According to r2SCAN + SOC, electrons in Ba2BiSbS5 (Cmc21) (remark: The undoped crystal's own electrons and holes change the coefficient by 10 μV/K or more up to 10¹⁹ per cm³ at 300 K, up to 10²⁰ at 600 K and up to 10²⁰ at 900 K, and the second set's often at heavier doping and lower temperature too. Those values, of which some even have their sign reversed, hang on the gap, and on giving electrons and holes the same relaxation time. r2SCAN can close a real gap. HSE06 gives these bands a gap of 0.22 eV) has a thermoelectric power at 600 K and a carrier density of 1e+18 cm⁻³ of 25 μV K⁻¹, a thermoelectric power at 600 K and a carrier density of 1e+19 cm⁻³ of 12 μV K⁻¹, a thermoelectric power at 600 K and a carrier density of 1e+20 cm⁻³ of -78 μV K⁻¹ and a thermoelectric power at 600 K and a carrier density of 1e+21 cm⁻³ of -61 μV K⁻¹.
According to HSE06 + SOC, p-type transport in grossite (CaAl4O7) has a thermoelectric power at 600 K and a carrier density of 1e+18 cm⁻³ of 714 μV K⁻¹, a thermoelectric power at 600 K and a carrier density of 1e+19 cm⁻³ of 515 μV K⁻¹, a thermoelectric power at 600 K and a carrier density of 1e+20 cm⁻³ of 316 μV K⁻¹ and a thermoelectric power at 600 K and a carrier density of 1e+21 cm⁻³ of 107 μV K⁻¹.
At the HSE06 + SOC level, electrons in Ba2RuH6 (Fm-3m) shows a thermoelectric power at 600 K and a carrier density of 1e+18 cm⁻³ of -752 μV K⁻¹, a thermoelectric power at 600 K and a carrier density of 1e+19 cm⁻³ of -554 μV K⁻¹, a thermoelectric power at 600 K and a carrier density of 1e+20 cm⁻³ of -355 μV K⁻¹ and a thermoelectric power at 600 K and a carrier density of 1e+21 cm⁻³ of -156 μV K⁻¹.
At the r2SCAN + SOC level, p-type transport in LiYGa4 (P-6m2) (remark: The undoped crystal's own electrons and holes change the coefficient by 10 μV/K or more up to 10²⁰ per cm³ at 300 K, up to 10²⁰ at 600 K and up to 10²⁰ at 900 K, and the second set's often at heavier doping and lower temperature too. Those values, of which some even have their sign reversed, hang on the overlap, and on giving electrons and holes the same relaxation time. r2SCAN can close a real gap. HSE06 gives these bands no gap) shows a thermoelectric power at 600 K and a carrier density of 1e+18 cm⁻³ of -26 μV K⁻¹, a thermoelectric power at 600 K and a carrier density of 1e+19 cm⁻³ of -25 μV K⁻¹, a thermoelectric power at 600 K and a carrier density of 1e+20 cm⁻³ of -20 μV K⁻¹ and a thermoelectric power at 600 K and a carrier density of 1e+21 cm⁻³ of 30 μV K⁻¹.
According to r2SCAN + SOC, conduction-band electrons in Y2Si(PO4)2(P2O7) (P2_12_12) has a thermoelectric power at 600 K and a carrier density of 1e+18 cm⁻³ of -506 μV K⁻¹, a thermoelectric power at 600 K and a carrier density of 1e+19 cm⁻³ of -310 μV K⁻¹ and a thermoelectric power at 600 K and a carrier density of 1e+20 cm⁻³ of -133 μV K⁻¹.
At the HSE06 + SOC level, conduction-band electrons in RhSiTe (P2_1/c) shows a thermoelectric power at 600 K and a carrier density of 1e+18 cm⁻³ of -593 μV K⁻¹, a thermoelectric power at 600 K and a carrier density of 1e+19 cm⁻³ of -400 μV K⁻¹, a thermoelectric power at 600 K and a carrier density of 1e+20 cm⁻³ of -241 μV K⁻¹ and a thermoelectric power at 600 K and a carrier density of 1e+21 cm⁻³ of -133 μV K⁻¹.
At the HSE06 + SOC level, conduction-band electrons in La2N2S (C2/c) shows a thermoelectric power at 600 K and a carrier density of 1e+18 cm⁻³ of -679 μV K⁻¹, a thermoelectric power at 600 K and a carrier density of 1e+19 cm⁻³ of -482 μV K⁻¹, a thermoelectric power at 600 K and a carrier density of 1e+20 cm⁻³ of -295 μV K⁻¹ and a thermoelectric power at 600 K and a carrier density of 1e+21 cm⁻³ of -131 μV K⁻¹.
According to HSE06 + SOC, p-type transport in BaGe2P2 (P4_2mc) has a thermoelectric power at 600 K and a carrier density of 1e+18 cm⁻³ of 452 μV K⁻¹, a thermoelectric power at 600 K and a carrier density of 1e+19 cm⁻³ of 260 μV K⁻¹, a thermoelectric power at 600 K and a carrier density of 1e+20 cm⁻³ of 112 μV K⁻¹ and a thermoelectric power at 600 K and a carrier density of 1e+21 cm⁻³ of 70 μV K⁻¹.
At the HSE06 + SOC level, p-type transport in SeO2 (P2_12_12_1) (remark: The holes are so heavy that they may hop rather than move in bands, which the calculation assumes) shows a thermoelectric power at 600 K and a carrier density of 1e+18 cm⁻³ of 859 μV K⁻¹, a thermoelectric power at 600 K and a carrier density of 1e+19 cm⁻³ of 660 μV K⁻¹, a thermoelectric power at 600 K and a carrier density of 1e+20 cm⁻³ of 462 μV K⁻¹ and a thermoelectric power at 600 K and a carrier density of 1e+21 cm⁻³ of 262 μV K⁻¹.
At the r2SCAN + SOC level, p-type transport in Bi2Ge2S5 (P-3m1) (remark: The undoped crystal's own electrons and holes change the coefficient by 10 μV/K or more up to 10¹⁹ per cm³ at 600 K and up to 10²⁰ at 900 K, and the second set's often at heavier doping and lower temperature too. Those values hang on the gap, and on giving electrons and holes the same relaxation time. r2SCAN usually makes a gap too narrow. HSE06 gives these bands a gap of 0.62 eV) shows a thermoelectric power at 600 K and a carrier density of 1e+18 cm⁻³ of 224 μV K⁻¹, a thermoelectric power at 600 K and a carrier density of 1e+19 cm⁻³ of 436 μV K⁻¹, a thermoelectric power at 600 K and a carrier density of 1e+20 cm⁻³ of 272 μV K⁻¹ and a thermoelectric power at 600 K and a carrier density of 1e+21 cm⁻³ of 105 μV K⁻¹.
According to HSE06 + SOC, electrons in Ag2HgSiO4 (Fmm2) has a thermoelectric power at 600 K and a carrier density of 1e+18 cm⁻³ of -453 μV K⁻¹, a thermoelectric power at 600 K and a carrier density of 1e+19 cm⁻³ of -260 μV K⁻¹ and a thermoelectric power at 600 K and a carrier density of 1e+20 cm⁻³ of -98 μV K⁻¹.
According to HSE06 + SOC, conduction-band electrons in 1T-TiS2 (P-3m1) has a thermoelectric power at 600 K and a carrier density of 1e+18 cm⁻³ of -438 μV K⁻¹, a thermoelectric power at 600 K and a carrier density of 1e+19 cm⁻³ of -478 μV K⁻¹, a thermoelectric power at 600 K and a carrier density of 1e+20 cm⁻³ of -288 μV K⁻¹ and a thermoelectric power at 600 K and a carrier density of 1e+21 cm⁻³ of -127 μV K⁻¹.
At the HSE06 + SOC level, conduction-band electrons in double perovskite Cs2NaScF6 (remark: The electrons are so heavy that they may hop rather than move in bands, which the calculation assumes) shows a thermoelectric power at 600 K and a carrier density of 1e+18 cm⁻³ of -885 μV K⁻¹, a thermoelectric power at 600 K and a carrier density of 1e+19 cm⁻³ of -686 μV K⁻¹, a thermoelectric power at 600 K and a carrier density of 1e+20 cm⁻³ of -488 μV K⁻¹ and a thermoelectric power at 600 K and a carrier density of 1e+21 cm⁻³ of -289 μV K⁻¹.
At the HSE06 + SOC level, p-type transport in LaAuO (P4/nmm) shows a thermoelectric power at 600 K and a carrier density of 1e+18 cm⁻³ of -143 μV K⁻¹, a thermoelectric power at 600 K and a carrier density of 1e+19 cm⁻³ of 197 μV K⁻¹, a thermoelectric power at 600 K and a carrier density of 1e+20 cm⁻³ of 208 μV K⁻¹ and a thermoelectric power at 600 K and a carrier density of 1e+21 cm⁻³ of 112 μV K⁻¹.
At the r2SCAN + SOC level, conduction-band electrons in RbBO2 (R-3c) shows a thermoelectric power at 600 K and a carrier density of 1e+18 cm⁻³ of -506 μV K⁻¹, a thermoelectric power at 600 K and a carrier density of 1e+19 cm⁻³ of -310 μV K⁻¹ and a thermoelectric power at 600 K and a carrier density of 1e+20 cm⁻³ of -133 μV K⁻¹.
At the r2SCAN + SOC level, conduction-band electrons in zincblende GaP (F-43m) shows a thermoelectric power at 600 K and a carrier density of 1e+18 cm⁻³ of -624 μV K⁻¹, a thermoelectric power at 600 K and a carrier density of 1e+19 cm⁻³ of -426 μV K⁻¹, a thermoelectric power at 600 K and a carrier density of 1e+20 cm⁻³ of -237 μV K⁻¹ and a thermoelectric power at 600 K and a carrier density of 1e+21 cm⁻³ of -105 μV K⁻¹.